Computed values

formula & symmetry & theory & result & expt. \\
\hline
LiFe$_2$Rh$_2$IrO$_8$ & P4$_3$2$_1$2 & r²SCAN+U & density 7.13 g/cm³; decomposition energy (negative if stable) 70 meV per atom & - \\
Rb$_7$Hf$_2$Re$_3$O$_{12}$(BO$_3$)$_4$ & P3 & r2SCAN & density 4.75 g/cm³; decomposition energy (negative if stable) 66 meV per atom; atomization energy per atom 5.76 eV/atom & - \\
Ti$_7$N$_8$ & Fm-3m & r2SCAN & density 5.01 g/cm³; decomposition energy (negative if stable) 27 meV per atom; atomization energy per atom 6.57 eV/atom; Fermi-level density of states 0.33 per eV per atom & - \\
Ba2TiSi2O8 & P4bm & r2SCAN & density 4.41 g/cm³; decomposition energy (negative if stable) -19 meV per atom; atomization energy per atom 6.41 eV/atom & density 4.446 g/cm³ (fresnoite, tetragonal, single crystal) \\
YMgAgPo3 & R3m & r2SCAN & density 6.65 g/cm³; decomposition energy (negative if stable) 50 meV per atom; atomization energy per atom 3.33 eV/atom & - \\
Nb$_2$GaN & P6$_3$/mmc & r2SCAN & density 8.00 g/cm³; atomization energy per atom 5.81 eV/atom; Fermi-level density of states 0.366 per eV per atom & - \\
Li2MgSiS4 & Pc & r²SCAN+rVV10 & density 2.01 g/cm³; atomization energy per atom 4.12 eV/atom & - \\
PdTl & P63/mmc & r2SCAN & density 11.92 g/cm³; decomposition energy (negative if stable) 35 meV per atom; atomization energy per atom 3.30 eV/atom; Fermi-level density of states 0.33 per eV per atom & - \\
Ba7PbMn6O20 & Cm & r²SCAN+U & density 6.33 g/cm³; decomposition energy (negative if stable) 24 meV per atom & - \\
Ca$_6$AgIn$_2$ & P4$_2$/mnm & r2SCAN & density 3.39 g/cm³; decomposition energy (negative if stable) 15 meV per atom; atomization energy per atom 2.63 eV/atom; Fermi-level density of states 0.32 per eV per atom & - \\
Ge$_2$SeS & Pmc2$_1$ & r²SCAN+D4 & density 4.70 g/cm³ & - \\
GeSi7C8 & P3m1 & HSE06 & density 3.62 g/cm³; decomposition energy (negative if stable) 55 meV per atom & - \\
ScIr$_2$In & Fm-3m & r2SCAN & density 13.68 g/cm³; decomposition energy (negative if stable) -20 meV per atom; atomization energy per atom 5.90 eV/atom; Fermi-level density of states 0.11 per eV per atom & - \\
Ti$_3$RuOs$_2$ & P-3m1 & r2SCAN & density 11.90 g/cm³; decomposition energy (negative if stable) 1 meV per atom; atomization energy per atom 6.88 eV/atom; Fermi-level density of states 0.19 per eV per atom & - \\
Hf3Se & Cmcm & r2SCAN & density 12.76 g/cm³; decomposition energy (negative if stable) 64 meV per atom; atomization energy per atom 6.04 eV/atom; Fermi-level density of states 0.55 per eV per atom & - \\
Be$_2$PN$_3$ & Cmc2$_1$ & r2SCAN & density 3.23 g/cm³; decomposition energy (negative if stable) -164 meV per atom; atomization energy per atom 5.39 eV/atom & - \\